Within MACE-MPA-0 (machine-learned potential), Zn2V3MnO8 (R-3m, no. 166) is found to have a frequency of the lowest Γ-point optical mode (negative values denote imaginary frequencies) of -211.3 cm⁻¹.
MnPtCo4 (Cmmm) was studied in PBEsol, where its frequency of the lowest Γ-point optical mode (negative values denote imaginary frequencies) equals 130.5 cm⁻¹.
Ag2SiSe3 (Cmc21) was studied in SevenNet-0 (machine-learned potential), where its frequency of the lowest Γ-point optical mode (negative values denote imaginary frequencies) equals 21.43 cm⁻¹.
Within PET-OMat-S (machine-learned potential), Nb2V3N5 (P-6m2, no. 187) is found to have a frequency of the lowest Γ-point optical mode (negative values denote imaginary frequencies) of 113.5 cm⁻¹.